[RPBE on r2SCAN+rVV10 geometries] ferroelectric Pca2_1 Hf0.5Zr0.5O2(001) film sandwiched between W(110) electrodes under short-circuit conditions, 8 cation planes thick, ordered alloy, bcc W strained to fit the film, abrupt single-domain model, polarization counted from cubic fluorite, with Sc in place of all the outermost cations and 1/2 O removed for each outermost cation at its top interface (remark: not checked against measurements): difference between the polarities in the two interfaces' mean electron barrier (polarized up minus down) = -1.03 eV, energy difference between the polarities (polarized up minus down) = -0.11 J/m²
[rev-vdW-DF2] CH3OH adsorbed on Rh(111) precovered with 1.3 acac per nm², 1.57 nm² cell, acac: acetylacetonate: net Bader charge on the adsorbate = 0.07 e, work function change on adsorption = -0.30 eV, highest harmonic wavenumber of the adsorbate = 3240 cm-1
[LAK on r2SCAN geometries] amorphous indium-zinc oxide (2:1 In:Zn), O atom (bonded to 1 In and 2 Zn; 3.54 Å from the defect) at interstitial H (charge -1; as a hydroxyl; nearest metals In at 2.2 Å, In at 2.5 Å, Zn at 2.5 Å, In at 2.9 Å and Zn at 3.2 Å) (remark: such values missed their lab check; a learned potential made the glass; it may ionize in a larger cell; metals trap two of the electrons, and in HSE06 such forms are almost never as stable as charge +1): quadrupole coupling C_Q of ¹⁷O = 2.24 MHz
[DFT (r2SCAN)] As3≡Ga• dangling bond near the HfO2/GaAs(110) interface, 1.0 Å into the GaAs from interface 1, the upper (110) face of GaAs against HfO2, total charge +1, reaction: Ga-H + H on an anion → bare Ga + H2 (remark: one path at one site in one model; not checked against measurements): reverse barrier = 0.30 eV
[RPBE-D3//r2SCAN+rVV10] C2H6 adsorption on fluorinated rutile-phase SnO2(110) (4.7 F_t and 4.7 F_br per nm²), undissociated, 0.78 molecules/nm² (remark: not checked against measurements; depends on the slab's thickness): adsorption energy (negative if bound) = -0.19 eV
[HSE06//r2SCAN+rVV10] diamond(100)-(2×1), with one H on each dimer atom, after replacing 11.9 H per nm² by F, removal of one surface atom as CF2(g), cell area 1.01 nm² (remark: not checked against measurements; an upper bound): removal energy (at the easiest site found, with any ligands taken from the surface) = 7.96 eV
[hybrid DFT (HSE06)] 4H-silicon carbide, Si vacancy next to Si-site vanadium, on a hexagonal Si lattice site and a quasi-cubic Si lattice site, respectively, total spin moment 2 μB in the -1 charge state and 1 μB in the -2 charge state (remark: the spin is unsure; from an extrapolated curve; such barriers missed their lab check, and real ones can be far lower): classical capture barrier from the configuration-coordinate curves (electron capture at charge -1) = 0.15 eV
[harmonic transition-state theory on rev-vdW-DF2] Ni(CO)4(ads) → Ni(CO)3(ads) + CO(ads) on NiSi2(111) (Si termination, Si precoverage 15.6 nm⁻²), A = 1.15 nm² (remark: this method missed its lab check on clean surfaces' barriers): log10 of the forward rate constant in s⁻¹ (200 °C) = 5.1, log10 of the forward rate constant in s⁻¹ (300 °C) = 6.2, log10 of the forward rate constant in s⁻¹ (400 °C) = 7.0, log10 of the backward rate constant in s⁻¹ (300 °C, per site at unit coverages) = 5.2, log10 of the reaction probability per collision from the gas (300 °C) = -7.5
[r2SCAN+rVV10//rev-vdW-DF2] reaction SiHCl3* → SiHCl2* + Cl* on Si-terminated MnP-type RhSi(011) (axes b < a < c) precovered with 3.8 CH2CHCH2 per nm², A = 1.58 nm² (remark: the same calculation in rev-vdW-DF2 missed its lab check on clean surfaces' barriers; the layer has a lower arrangement that the search missed; the layer rearranges into a higher form than its reference, and a lower one may exist; any barrier to entering the layer is left out; the saddle is mainly another motion than the bond's breaking; further bonds break past the saddle): energy of the transition state relative to the gas-phase reactant = 0.06 eV
[r2SCAN ΔSCF on r2SCAN+rVV10 geometries] hydroxylated anatase TiO2(001) surface (4.7 terminal OH/nm²), N atom (in C2H8N, which has no bond to the surface; bonded to 2 H and 2 C; donating 2 H bonds to O) of reacted HNMe2 (turned into C2H8N (with H from the slab, with no bond to the surface)), coverage 0.78 × 10¹⁴ cm⁻² (remark: the real surface's full reconstruction is left out; other products may be lower): core-level N 1s binding energy (from the vacuum level of the adsorbate-free surface, calibrated to one measured line) = 407.10 eV
[HSE06 ΔSCF on r2SCAN geometries] amorphous indium-zinc oxide (5:1 In:Zn), O atom (neighbours In at 2.09 Å (which has 5 O), In at 2.11 Å (6 O), In at 2.17 Å (6 O), In at 2.40 Å (7 O); 3.95 Å from the defect) at interstitial H (charge -1; as H on metal; nearest metals In at 1.8 Å, In at 1.9 Å, Zn at 2.2 Å, Zn at 3.5 Å and In at 3.5 Å) (remark: not checked against measurements; a learned potential made the glass; usually not the lowest form at this charge; without the cell's charged background, about 0.2 eV higher per unit of positive charge): core-level O 1s binding-energy shift (relative to its element's mean in the defect-free film) = -0.46 eV
[r2SCAN+rVV10] clean Pt(111), reaction NMe2* → MeN=CH2* + H* (ligand's decomposition on a metal; following HNMe2 → NMe2* + H), surface supercell of 1.07 nm² (remark: its electronic state is in doubt): C-H distance at the transition state (a bond that the reaction breaks) = 1.42 Å, lower bound on the transition state's imaginary frequency = 687 cm-1
[harmonic transition-state theory on r2SCAN+rVV10//rev-vdW-DF2] MoO2Cl2* → MoO2Cl* + Cl* on Mo(321) precovered with 7.2 CO/nm², A = 1.11 nm² (remark: the same calculation in rev-vdW-DF2 missed its lab check on clean surfaces' barriers; the layer rearranges into a higher form than its reference, and a lower one may exist; it may split as it lands; the barrier may be too high, as the path starts above the reactants' lowest state; the surface itself rearranges; may be too fast, as any rise to the separated fragments isn't counted): log10 of the forward rate constant in s⁻¹ (200 °C) = 6.6, log10 of the forward rate constant in s⁻¹ (300 °C) = 7.7, log10 of the forward rate constant in s⁻¹ (400 °C) = 8.5
[DD-RSH-CAM] cubic InAl3As4 [P-43m, no. 215], In-site Pd (PdIn), alloy with an ordered atomic arrangement: highest stable charge = 1 e
[PBEsol at r2SCAN's lattice] ferroelectric orthorhombic hafnium dioxide, H–Al defect pair (H_i–Al_Hf), charge 0, C1 symmetry, local vibrational mode: the highest of 2, mainly a stretch of O-H (remark: rough, as the stretch pulls hard on its neighbours): harmonic wavenumber = 3205 cm-1
[RPBE on r2SCAN geometries] Sn at an Ti site in a-TiB2, average over sites (remark: not checked against measurements; a learned potential made the glass; other atoms move most in some hops; some hops end in hardly any well; some hops differ from the host atom's; sites were chosen for an easy hop of the host's atom): activation energy of the vacancy hop relative to Ti's own (barrier difference less binding) = -1.15 eV